Computed values

Hf5TaN6 [C2/m], compare: mixture / DFT (PBEsol) / DFT energy gap at the PBEsol level: 0.00 eV
CaIrCu [Imma], compare: mixture / DFT (PBEsol) / DFT energy gap at the PBEsol level: 0.00 eV
Ni3Ga7 [Im-3m], compare: structure / DFT (PBEsol) / DFT energy gap at the PBEsol level: 0.00 eV